## In3AlPAs3 (R3m), -1.5% uniaxial strain along [1-100]
hybrid DFT (HSE06) results
lowest optical phonon frequency at Γ (imaginary shown as negative): 39.43 cm^-1

## trigonal YbCd2Sb2 (P-3m1)
DFT (r2SCAN) results
lowest optical phonon frequency at Γ (imaginary shown as negative): 50.25 cm^-1

## ScZrTaO6 (P42nm), +1.2% biaxial strain in the (001) plane
DFT (r2SCAN) results
lowest optical phonon frequency at Γ (imaginary shown as negative): 61.05 cm^-1

## rhombohedral ZnIn2TiO6 (R3), -3% uniaxial strain parallel to [0001]
DFT (PBEsol) results
lowest optical phonon frequency at Γ (imaginary shown as negative): 113.5 cm^-1
relative permittivity ε_r (electronic contribution, averaged over directions): 5.535
long-wavelength index of refraction (isotropic average): 2.353
optical birefringence (extraordinary minus ordinary): -0.160

## Zn2InNO2 (Cmc21)
PET-OMat-S (machine-learned potential) results
lowest optical phonon frequency at Γ (imaginary shown as negative): 88.77 cm^-1
mean κ_lat (T = 300 K): 20.94 W m⁻¹ K⁻¹
directionally averaged lattice thermal conductivity at 300 K without isotope scattering: 21.69 W m⁻¹ K⁻¹

## hexagonal lutecium (P63/mmc)
SG4 results
lowest optical phonon frequency at Γ (imaginary shown as negative): 71.23 cm^-1

## rhombohedral elemental antimony, [1-100]–[0001] shear strain: +2.25%
optB88-vdW results
lowest optical phonon frequency at Γ (imaginary shown as negative): 103.0 cm^-1

## Ta4WNb (P4/mmm)
PET-MAD-S 1.6 (machine-learned potential) results
lowest optical phonon frequency at Γ (imaginary shown as negative): 60.53 cm^-1